Calculated properties

Experiment gives Fe (bcc, Im-3m) a work function of 4.81 eV (single crystal, (111) face, photoemission). Calculations on a (111) slab of Fe (iron) in Fm3̄m (3.9 Å thick film) with r²SCAN (remark: doubtful) yield a WF of 5.16 eV. With r²SCAN, we obtain for the (11-20) surface of CoNi in P-6m2 (8.6 Å film) a WF of 4.41 eV. With PBEsol, we obtain for P on the Te site (next to 2 Bi and 1 Sb) in a sheet of Bi1 S1 Sb1 Te2 (12.5% P-doped) (remark: doubtful) a WF of 5.21 eV. With r²SCAN, we obtain for the (110) surface of CoNiAl2 in P4/mmm (5.9 Å film) a WF of 4.87 eV. Experiment gives Bi (R-3m) a work function of 4.35 eV (polycrystal). With LDA, we obtain for a (101̄1) slab of rhombohedral bismuth in R3̄m (11.3 Å thick film) (remark: doubtful) a WF of 4.57 eV. Calculations on the (110) surface of HfZrN2 in P4/mmm (9.1 Å film) with PBE yield a WF of 2.23 eV. Calculations on a (010) slab of Fe2 Ge1 S2 Se1 in Pc (11.2 Å thick film) with PBEsol (remark: doubtful) yield a WF of 4.35 eV. When Ti (P63/mmc) is measured, the work function is 4.33 eV (clean surface in vacuum). With PBE, we obtain for a (112̄0) slab of alpha-titanium in P6₃/mmc (10.3 Å thick film) a WF of 3.20 eV. With rev-vdW-DF2, we obtain for a (112̄0) slab of Co1 Fe1 Ni1 in P3m1 (6.2 Å thick film) a WF of 4.62 eV. With PBEsol, we obtain for a (100) slab of Ag2 Cu1 Sn1 in Pmn2₁ (6.9 Å thick film) a WF of 4.55 eV. Calculations on the (100) surface of Pd2GeSi in P21 (4.9 Å film) with PBEsol yield a WF of 4.62 eV. Calculations on a 2D form of VOCl (vanadium(III) oxychloride) in Pmmn (1-layer-thick film) with PBE+D3(BJ) yield a WF of 5.19 eV.